First-principles data

Formula	System	Functional	Remark	Result
gas-phase TaF5 + Zn(C2H5)2 ligand-exchange product complex before dissociation into Ta(C2H5)F4 and Zn(C2H5)F	singlet spin state	ωB97X-D3(BJ)	-	Ta–F distance (bond broken in the reaction) 2.06 Å; MBO(Ta–F) for the bond broken during the reaction 0.57; Zn–C distance (bond broken in the reaction) 4.28 Å; MBO(Zn–C) for the bond broken during the reaction 0.00; Ta–C distance (bond formed in the reaction) 2.14 Å; Mayer bond order of the new Ta–C bond made by the reaction 1.09
adsorbate-free W(110)	Br atom (bonded to Hf, and to 2 W of the surface; one of 2 alike) of intact adsorbed HfBr4, coverage 0.88 × 10¹⁴ cm⁻²	r²SCAN on r²SCAN+rVV10 geometries	at best metastable, as a reacted form is lower	ground-state partial charge on Br from Bader analysis -0.60 e; Bader charge of Br with the core hole (hole charge included) -0.07 e; number of electrons gained by the adsorbate on core-hole formation from Bader analysis, which overestimates the charge transfer 0.62
InGaZnO4 (amorphous, quench rate = 270 K/ps)	O atom (bonded to 2 In and 1 Ga; 3.77 Å from the defect) at an O vacancy (charge 0; the missing O was bonded to 1 In and 2 Zn; nearest metals Zn at 1.7 Å, Zn at 1.7 Å, In at 2.5 Å, Ga at 3.6 Å and Zn at 3.6 Å)	r²SCAN	not checked against measurements; a learned potential made the glass; with the core hole its sign may differ	O 1s binding energy shift in the initial-state approximation, relative to the O mean in the pristine film -0.18 eV; O 1s BE shift (initial state only, same atom, defective minus pristine) 0.18 eV
first transition state in the aqueous cleavage of the Si-Si bond of Si(SiH3)2(OH)-SiH3 (a cluster model of silicon) by HF	4 further explicit waters, etchant at 1 mol/L, associative path; at this point: Si-F forms	B3LYP-D4/C-PCM	-	r(Si–Si_leaving) 2.387 Å; imaginary frequency magnitude 113 cm^-1; d(Si–F) of the forming bond 2.168 Å; angle of the bond being formed to the leaving-group bond 176 degrees
Pca2₁ HfO2 with 3.12% Sr on cation sites, compensated by vacancies on 1.56% of O sites	coherently strained (111) film, -1% biaxial, disorder represented by one Hf31SrO63 quasirandom cell, single ferroelectric domain, 1-axis long, 3-axis parallel to the fluorite-referenced polarization	GGA-PBEsol	not checked against measurements	d33,f along the film normal -2.81 pm/V
Ti(OMe)4 adsorbed on Si(111), with one H on each top Si atom	associative (non-dissociative) adsorption at 0.87 nm⁻²	HSE06-D3//r²SCAN+rVV10	not checked against measurements; counts from the monomer, though the vapour can be largely dimers	E_ads (negative for stable adsorption) -0.60 eV
the reaction acac* + N2H4* → Hacac* + NH2NH* on Ru(10-11)	Hacac: acetylacetone (enol), acac: acetylacetonate	rev-vdW-DF2	not checked against measurements	ΔE_rxn (species adsorbed separately) -0.02 eV
one O atom filling a single Al vacancy 4.4 Å beneath the Al/Ir-terminated (110) facet of IrAl	O shifts off the site during geometry optimization	rev-vdW-DF2	this method missed its lab check on pure metals; a whole plane shifted sideways, so it may depend on the slab's size	substitution energy of O for Al (O referenced to gas-phase H2O minus H2, Al to solid Al) 5.65 eV